With r2SCAN+U, we obtain for KCoO2 (P4/nmm) (at 300 K) a cutoff frequency for 50% of the phonon heat transport in 100 nm grains of 92 cm-1 and a cutoff frequency for 90% of the phonon heat transport in 100 nm grains of 371 cm-1.
Calculations on CaO13Si3Y4 (P63) (at 300 kelvin) with r2SCAN yield a cutoff frequency for 50% of the phonon heat transport in 100 nm grains of 75 cm-1 and a cutoff frequency for 90% of the phonon heat transport in 100 nm grains of 318 cm-1.
Calculations on NbFeSb (F-43m) (at 600 K) with r2SCAN yield a cutoff frequency for 50% of the phonon heat transport in 100 nm grains of 123 cm-1 and a cutoff frequency for 90% of the phonon heat transport in 100 nm grains of 212 cm-1.
With r2SCAN+rVV10, we obtain for AgCu2NbSe4 (P-42m) (at 600 kelvin) a cutoff frequency for 50% of the phonon heat transport in 100 nm grains of 32 cm-1 and a cutoff frequency for 90% of the phonon heat transport in 100 nm grains of 68 cm-1.
Calculations on AtCa2N (R-3m) (at 300 kelvin) with r2SCAN yield a cutoff frequency for 50% of the phonon heat transport in 100 nm grains of 66 cm-1 and a cutoff frequency for 90% of the phonon heat transport in 100 nm grains of 213 cm-1.
Calculations on IrPS (P213) (at 300 K) with r2SCAN yield a cutoff frequency for 50% of the phonon heat transport in 100 nm grains of 111 cm-1 and a cutoff frequency for 90% of the phonon heat transport in 100 nm grains of 176 cm-1.
Calculations on BrH2Sc (R-3m) (at 300 kelvin) with r2SCAN+rVV10 yield a cutoff frequency for 50% of the phonon heat transport in 100 nm grains of 96 cm-1 and a cutoff frequency for 90% of the phonon heat transport in 100 nm grains of 217 cm-1.
Calculations on palladinite (OPd) (at 600 kelvin) with r2SCAN yield a cutoff frequency for 50% of the phonon heat transport in 100 nm grains of 130 cm-1 and a cutoff frequency for 90% of the phonon heat transport in 100 nm grains of 237 cm-1.
Calculations on CuMgO2 (I41/amd) (at 600 K) with r2SCAN yield a cutoff frequency for 50% of the phonon heat transport in 100 nm grains of 118 cm-1 and a cutoff frequency for 90% of the phonon heat transport in 100 nm grains of 370 cm-1.
Calculations on Mn3Ni2O8 (C2/m) (at 600 kelvin) with r2SCAN+U yield a cutoff frequency for 50% of the phonon heat transport in 100 nm grains of 107 cm-1 and a cutoff frequency for 90% of the phonon heat transport in 100 nm grains of 287 cm-1.
Calculations on CoGa2O6Ti (R3) (at 300 kelvin) with r2SCAN+U yield a cutoff frequency for 50% of the phonon heat transport in 100 nm grains of 95 cm-1 and a cutoff frequency for 90% of the phonon heat transport in 100 nm grains of 223 cm-1.
Calculations on La8O8SeTe3 (P4/mmm) (at 600 kelvin) with r2SCAN yield a cutoff frequency for 50% of the phonon heat transport in 100 nm grains of 79 cm-1 and a cutoff frequency for 90% of the phonon heat transport in 100 nm grains of 357 cm-1.
Calculations on GaNi2SSe2 (Cc) (at 300 kelvin) with r2SCAN yield a cutoff frequency for 50% of the phonon heat transport in 100 nm grains of 55 cm-1 and a cutoff frequency for 90% of the phonon heat transport in 100 nm grains of 118 cm-1.
With r2SCAN, we obtain for BaLaZrN3 (P21/m) (at 600 K) a cutoff frequency for 50% of the phonon heat transport in 100 nm grains of 68 cm-1 and a cutoff frequency for 90% of the phonon heat transport in 100 nm grains of 339 cm-1.
With r2SCAN, we obtain for AlBa2O6Sb (Fm-3m) (at 300 kelvin) a cutoff frequency for 50% of the phonon heat transport in 100 nm grains of 97 cm-1 and a cutoff frequency for 90% of the phonon heat transport in 100 nm grains of 341 cm-1.
Calculations on Sc2Te3 (P-31c) (at 600 kelvin) with r2SCAN+rVV10 yield a cutoff frequency for 50% of the phonon heat transport in 100 nm grains of 43 cm-1 and a cutoff frequency for 90% of the phonon heat transport in 100 nm grains of 90 cm-1.
With r2SCAN, we obtain for BiScO3 (R3c) (at 300 K) a cutoff frequency for 50% of the phonon heat transport in 100 nm grains of 54 cm-1 and a cutoff frequency for 90% of the phonon heat transport in 100 nm grains of 245 cm-1.
With r2SCAN+rVV10, we obtain for GeIn4Sb2Te (I-42m) (at 600 kelvin) a cutoff frequency for 50% of the phonon heat transport in 100 nm grains of 36 cm-1 and a cutoff frequency for 90% of the phonon heat transport in 100 nm grains of 87 cm-1.
With r2SCAN, we obtain for Na5Nd4Si4O16F (I-4) (at 300 K) a cutoff frequency for 50% of the phonon heat transport in 100 nm grains of 52 cm-1 and a cutoff frequency for 90% of the phonon heat transport in 100 nm grains of 322 cm-1.
Calculations on AgAlP2S6 (C2) (at 300 kelvin) with r2SCAN+rVV10 yield a cutoff frequency for 50% of the phonon heat transport in 100 nm grains of 50 cm-1 and a cutoff frequency for 90% of the phonon heat transport in 100 nm grains of 226 cm-1.
With r2SCAN, we obtain for spinel Co2S4Zn (at 300 kelvin) a cutoff frequency for 50% of the phonon heat transport in 100 nm grains of 98 cm-1 and a cutoff frequency for 90% of the phonon heat transport in 100 nm grains of 247 cm-1.
With r2SCAN, we obtain for Ga4O9Sr3 (P-1) (at 300 kelvin) a cutoff frequency for 50% of the phonon heat transport in 100 nm grains of 50 cm-1 and a cutoff frequency for 90% of the phonon heat transport in 100 nm grains of 186 cm-1.
Calculations on O10P2SrV2 (Fdd2) (at 300 kelvin) with r2SCAN+U yield a cutoff frequency for 50% of the phonon heat transport in 100 nm grains of 81 cm-1 and a cutoff frequency for 90% of the phonon heat transport in 100 nm grains of 301 cm-1.
Calculations on Ba3Al2S6 (C2/c) (at 600 K) with r2SCAN+rVV10 yield a cutoff frequency for 50% of the phonon heat transport in 100 nm grains of 34 cm-1 and a cutoff frequency for 90% of the phonon heat transport in 100 nm grains of 161 cm-1.